First-principles data

Compound & Space group & Case & Theory & Result & observed \\
\hline
elemental silicon-III & - & -1% biaxial strain in the (111) plane & MS1 & computed Eg 0.0 eV & unstrained Si (BC8, Ia-3): band gap 0.03 eV (direct) \\
monoclinic SrAuO2 & C2/m, monoclinic & - & DFT-PBEsol & volume 16 Å³ per atom & - \\
rhombohedral HfCoNiSi3 & R3m, rhombohedral & +1% biaxial strain in the (0001) plane & hybrid DFT (HSE06) & volume 15 Å³ per atom & - \\
orthorhombic TiTaB2 & Amm2, orthorhombic & - & SevenNet-l3i5 (machine-learned potential) & volume 11 Å³ per atom & - \\
triclinic Ag2InScSe3S & P1, triclinic & - & PET-MAD-S 1.6 (machine-learned potential) & frequency of the lowest Γ-point optical mode (negative values denote imaginary frequencies) 21.23 1/cm & - \\
tetragonal ordered AgSi0.5Sn0.5 & P4/mmm, tetragonal & - & DFT-PBEsol & out-of-plane (c-axis) ρλ product 10.65 10⁻¹⁶ Ω m² & - \\
MgLaAl2 & P4/mmm & - & DFT (r2SCAN) & E_form -0.2 eV/atom & - \\
hexagonal GdCuO2 & P6_3/mmc, hexagonal & at 4.5 GPa & hybrid DFT (HSE06) & maximum spin magnetic moment on a single atom 6.928 μ_B & - \\
hexagonal Ca3BAsO3 & P6_3/mmc, hexagonal & - & SOGGA & direction-averaged optical dielectric constant 5.369; static refractive index n(0) averaged over directions 2.317; extraordinary minus ordinary refractive index -0.156 & - \\
monoclinic ordered Mg0.25Zn0.75Se0.5Te0.5 & C2, monoclinic & - & DFT-PBEsol & direction-averaged optical dielectric constant 7.458; static refractive index n(0) averaged over directions 2.731 & - \\
cubic Sr2Sn & Fm-3m, cubic & on the lattice of Sr2Ge & hybrid DFT (HSE06) & computed smallest valence-to-conduction band gap at the same k-point 0.722 eV & - \\
orthorhombic ordered YIn0.5Al0.5 & Amm2, orthorhombic & - & DFT (LDA) & density of states within about 0.2 eV of the Fermi energy 0.931 states/eV per atom & - \\
tetragonal Ti2Ru3RhAl2 & P4/mmm, tetragonal & - & DFT-PBEsol & E_form -0.8 eV/atom & - \\
cubic Mo6CoCu & Pm-3, cubic & - & DFT (r2SCAN) & magnetization M 0.3 μ_B/atom & - \\
cubic NbCo2Zn & Fm-3m, cubic & +2.4% biaxial strain in the (001) plane & DFT (r2SCAN) & frequency of the lowest Γ-point optical mode (negative values denote imaginary frequencies) 193.3 1/cm & - \\
SrPtWO6 & P312 & - & PET-OMat-S (machine-learned potential) & volume 15 Å³ per atom & - \\